Calculated properties

Formula	Space group	Functional	Result
Sc4GeC2	No. 63	r²SCAN	electric field gradient V_zz at Ge 11.0 ×10²¹ V/m²; electric field gradient asymmetry η at the germanium nucleus 0.30; absolute value of the nuclear quadrupole coupling constant of germanium 52.1 MHz; position of the highest-frequency peak in the germanium NQR spectrum 8.62 MHz; electric field gradient V_zz at C 0.37 ×10²¹ V/m²; electric field gradient asymmetry η at the carbon nucleus 0.01
Ba2Cu3ZnGe4	No. 115	r²SCAN	electric field gradient V_zz at Ba 4.01 ×10²¹ V/m²; electric field gradient asymmetry η at the barium nucleus 0.58; absolute value of the nuclear quadrupole coupling constant of barium 22.9 MHz; position of the highest-frequency peak in the barium NQR spectrum 12.1 MHz; electric field gradient V_zz at Zn -1.12 ×10²¹ V/m²; electric field gradient asymmetry η at the zinc nucleus 0.00
Ta2PdAl3	P63/mmc	r²SCAN	electric field gradient V_zz at Ta -8.17 ×10²¹ V/m²; electric field gradient asymmetry η at the tantalum nucleus 0.00; absolute value of the nuclear quadrupole coupling constant of tantalum 626 MHz; position of the highest-frequency peak in the tantalum NQR spectrum 134 MHz; electric field gradient V_zz at Pd 5.95 ×10²¹ V/m²; electric field gradient asymmetry η at the palladium nucleus 0.00
SrAuIn2	P21/m	r²SCAN	electric field gradient V_zz at Sr 2.80 ×10²¹ V/m²; electric field gradient asymmetry η at the strontium nucleus 0.96; absolute value of the nuclear quadrupole coupling constant of strontium 20.7 MHz; position of the highest-frequency peak in the strontium NQR spectrum 3.17 MHz
Y2Ir3Si	No. 194	r²SCAN	electric field gradient V_zz at Y 3.48 ×10²¹ V/m²; electric field gradient asymmetry η at the yttrium nucleus 0.00; electric field gradient V_zz at Si -1.66 ×10²¹ V/m²; electric field gradient asymmetry η at the silicon nucleus 0.00
CsTl5Bi2	No. 71	r²SCAN+rVV10	electric field gradient V_zz at Cs -5.27 ×10²¹ V/m²; electric field gradient asymmetry η at the cesium nucleus 0.30; absolute value of the nuclear quadrupole coupling constant of cesium 0.437 MHz; position of the highest-frequency peak in the cesium NQR spectrum 0.093 MHz; electric field gradient V_zz at Bi 19.2 ×10²¹ V/m²; electric field gradient asymmetry η at the bismuth nucleus 0.82
Hf3InP	No. 63	r²SCAN	electric field gradient V_zz at In 8.94 ×10²¹ V/m²; electric field gradient asymmetry η at the indium nucleus 0.46; absolute value of the nuclear quadrupole coupling constant of indium 167 MHz; position of the highest-frequency peak in the indium NQR spectrum 27.4 MHz; electric field gradient V_zz at P -0.56 ×10²¹ V/m²; electric field gradient asymmetry η at the phosphorus nucleus 0.31
HgCdTe2	No. 115	r²SCAN+rVV10	electric field gradient V_zz at Cd 0.23 ×10²¹ V/m²; electric field gradient asymmetry η at the cadmium nucleus 0.00; electric field gradient V_zz at Te 7.99 ×10²¹ V/m²; electric field gradient asymmetry η at the tellurium nucleus 0.99